We ran PBEsol on the band of the bend of NH bonded to two Si (mixed with the wag of NH2 bonded to Si; torsion of NH2 bonded to Si; the lower in wavenumber of 2 such; one mode per cell) at the reacting site after the step Mo(CO)6 → Mo(CO)5* + CO on β-Si3N4(0001) with surface densities of 6.0 nm⁻² for NH2 and 6.0 nm⁻² for NH (1.5 nm² cell) (remark: not checked against measurements; the product may have lower forms; less sure, as it couples to atoms that were held) and found that its infrared intensity (per cell, field normal to the surface) is 2.4 km/mol.
We ran PBEsol on the band of the O-H stretch of weakly hydrogen-bonded OH bonded to Si (one mode per cell) at the reacting site after the step O-HfCl3* + glycol → O-HfCl2(OCH2CH2OH)* + HCl (earlier: HfCl4 binds at O-H and loses Cl as HCl) on α-cristobalite SiO2(101) with 4.9 single silanols per nm² (1.6 nm² cell) (remark: not checked against measurements; another conformer than in r2SCAN+rVV10; the product may have lower forms; rough, from few k-points) and found that its infrared intensity (per cell, summed over both in-plane directions) is 320 km/mol.
When the band of the bend of OH bonded to two Zn (mixed with the bend of OH bonded to Ga and In; the lower in wavenumber of 2 such; one mode per cell) at the reacting site before the step O-SiH2(NEt2)* + H2O → O-SiH2(OH)* + HNEt2 (earlier: SiH2(NEt2)2 binds at O-H and loses NEt2 as HNEt2) on a-InGaZnO4 surface at a coverage of 6.9 OH/nm² (1.2 nm² cell) is calculated with PBEsol (remark: not checked against measurements; one small patch, and a learned potential made the glass), the infrared intensity (per cell, field normal to the surface) is 0.1 km/mol.
When the band of the antisymmetric Hf-O stretch of OH bonded to two Hf (mixed with the bend of OH bonded to two Hf; symmetric Hf-O stretch of OH bonded to two Hf; 3 modes per cell) at the reacting site before the step O-H* + MoO2Cl2 → O-MoO2Cl* + HCl on hydroxyl-covered monoclinic HfO2(001) with 7.6 bridged OH groups per nm² (1.1 nm² cell) is calculated with PBEsol (remark: not checked against measurements; less sure, as it couples to atoms that were held), the infrared intensity (per cell, field normal to the surface) is 8.8 km/mol.
We ran rev-vdW-DF2 on the band of the Hf-O stretch of O bonded to Hf and Si (mixed with the motion of the slab's own bonds; one mode per cell) at the reacting site after the step O-H* + HfCl4 → O-HfCl3* + HCl on fully OH-passivated Si(111) (one group on each first-layer atom) (1.2 nm² cell) (remark: not checked against measurements; an idealized termination; the product may have lower forms) and found that its infrared intensity (per cell, field normal to the surface) is 2.7 km/mol.
When the band of the rock of CH3 bonded to Si (the highest in wavenumber of 4 such; 3 modes per cell) at the reacting site after the step SiMe3Cl → SiMe3* + Cl* on bare α-Al2O3(0001) (1.4 nm² cell) is calculated with PBEsol (remark: not checked against measurements; other bonds also changed, which the equation doesn't show; the product may have lower forms; rough, from few k-points), the infrared intensity (per cell, summed over both in-plane directions) is 450 km/mol.